Calculated properties

With DFT (PBEsol), we obtain for In8PAs6Sb in R3m a c44 of 22.67 GPa, a Hill-averaged Poisson ratio of 0.298, a theoretical Vickers hardness (H_v, empirical model) of 3.850 GPa, a longitudinal wave velocity of the polycrystalline aggregate of 4.006 km/s, a transverse sound velocity v_t of the polycrystalline aggregate of 2.149 km/s and a Debye characteristic temperature from elastic data of 233.7 K.

With EAM (force field), we obtain for WMoPt4 in P4/mmm a c44 of 61.84 GPa, a Hill-averaged Poisson ratio of 0.409, a longitudinal wave velocity of the polycrystalline aggregate of 3.634 km/s, a transverse sound velocity v_t of the polycrystalline aggregate of 1.426 km/s and a Debye characteristic temperature from elastic data of 192.7 K.